Formula & Space group & System & Functional & Remark & Result \\
\hline
m-HfO$_{2}$ & - & As incorporated on the Hf sublattice, μ$_{tot}$(q = 0) = 1 μB, μ$_{tot}$(q = -1) = 0 μB & HISS & one charge is never the lowest (negative U) & mass-weighted displacement ΔQ between the charge states (0/-1) 2.43 amu^½ Å; largest displacement of an atom between the charge states (0/-1) 0.29 Å \\
β-Si$_{3}$N$_{4}$ & P6$_{3}$/m, no. 176 & N self-interstitial, total magnetization (μB): 1 for q = -2, 0 for q = -3, metastable minimum for q = -2 & r2SCAN & one charge is never the lowest (negative U); an unsure charge correction & mass-weighted displacement ΔQ between the charge states (-2/-3) 1.37 amu^½ Å; largest displacement of an atom between the charge states (-2/-3) 0.11 Å \\